We ran PBEsol on BaPtSnGe2 (I4mm) and found that its electrical resistivity at 300 K is 18 uOhm cm.

When CaPtSi2 (P6_3/mmc) is calculated with PBEsol, the electrical resistivity at 300 K is 62 uOhm cm.

When BaLaAg2Zn2 (P-3m1) is calculated with r2SCAN, the electrical resistivity at 300 K is 34 uOhm cm.

When Ti2ZnGa (P4/mmm) is calculated with r2SCAN, the electrical resistivity at 300 K is 24 uOhm cm.

When Sr2PdGe (Amm2) (with the lattice vectors of Ba2PdGe) is calculated with PBEsol, the electrical resistivity at 300 K is 81 uOhm cm.

We ran PBEsol on Zr2In2N (R-3m) and found that its electrical resistivity at 300 K is 29 uOhm cm.

When Ba2Pd3P (Pmm2) is calculated with PBEsol, the electrical resistivity at 300 K is 73 uOhm cm.

We ran r2SCAN on BaPdZn2 (R3m) and found that its electrical resistivity at 300 K is 31 uOhm cm.

We ran PBEsol on SrCuAg (P-6m2) and found that its electrical resistivity at 300 K is 9 uOhm cm.

When palladium (Pd) is calculated with r2SCAN, the electrical resistivity at 300 K is 10 uOhm cm. When it is measured, the resistivity is 11 μΩ cm (293 K).

When iridium oxide (IrO2) (P4_2/mnm) (under biaxial strain of -2.4% in the (110) plane) is calculated with r2SCAN, the electrical resistivity at 300 K is 9 uOhm cm. As measured, unstrained IrO2 (rutile, P42/mnm) has a resistivity of 49 μΩ cm (300 K).

When SrPdZn2In (Imm2) is calculated with r2SCAN, the electrical resistivity at 300 K is 23 uOhm cm.

We ran PBEsol on CuNi2Si (P4/mmm) and found that its electrical resistivity at 300 K is 11 uOhm cm.

We ran PBEsol on RuNi (P3m1) and found that its electrical resistivity at 300 K is 20 uOhm cm.

When ZrTa2C2 (Immm) is calculated with r2SCAN, the electrical resistivity at 300 K is 17 uOhm cm.

We ran PBEsol on Heusler MgNi2In and found that its electrical resistivity at 300 K is 6 uOhm cm.